DFT results

The recoil ejection of OSiCl3 from the surface of α-quartz SiO2(0001) with 9.7 geminal silanols per nm², then modified (OH replaced by Cl: 9.7 per nm²) (kick along the outward normal to the group OSiCl3 as a whole, which has 1 O-Si bond to the surface and whose O lies 2.95 Å below the highest atom, 1.44 nm² cell at 0 K, one trajectory after a recoil of 21.11 eV) was studied in r²SCAN molecular dynamics, where its OSiCl₃ kinetic energy perpendicular to the surface at 100.59 fs equals 3.92 eV, its OSiCl₃ kinetic energy perpendicular to the surface at 122.88 fs equals 3.79 eV and its OSiCl₃ kinetic energy perpendicular to the surface at 145.61 fs equals 3.79 eV.